Simulation summary

Formula & Symmetry & Case & Method & Surface energy per unit area [J/m^2] \\
\hline
Cu2GaTe3 & Imm2, orthorhombic & (010) face & r2SCAN+rVV10 & 0.53 \\